First-principles data

When VInSbF6 (space group P3) (+1% biaxial strain in the (0001) plane) is calculated with SCAN+rVV10, the net spin moment is 0.33 μB/atom. We ran HSE06 on S1 Se1 Te2 V2 (space group R3m) and found that its net spin moment is 0.37 μB/atom.